Calculated properties

TlAgMnI4 (I-4, No. 82) by r2SCAN+U+rVV10 => largest spin moment within a sphere 4.56 μB